DFT results

r2SCAN+rVV10 run on trigonal MgBr2(0001)/cubic Ge(111) interface finished: work of separation = 0.311 J/m^2, shortest distance across the interface = 3.76 Å, interface dipole potential step ΔV = -0.326 eV
r2SCAN+rVV10 run on rhombohedral GaF3(10-14)/cubic SiGe(110) interface finished: work of separation = 1.39 J/m^2, shortest distance across the interface = 1.66 Å, interface dipole potential step ΔV = 1.44 eV
r2SCAN+rVV10 with HSE06 band edges run on hexagonal BeO(10-10)/tetragonal MgF2(110) heterostructure, coincidence cell 2 finished: ΔEv (film relative to the substrate) = 2.32 eV, ΔEc (film relative to the substrate) = 2.29 eV
r2SCAN+rVV10 with HSE06 band edges run on rutile IrO2(100) contact to trigonal CaMg2N2(0001) (remark: this method failed a lab check: a barrier's change between two metals on one substrate) finished: Ec − EF at the interface = 1.43 eV, EF − Ev at the interface = 1.87 eV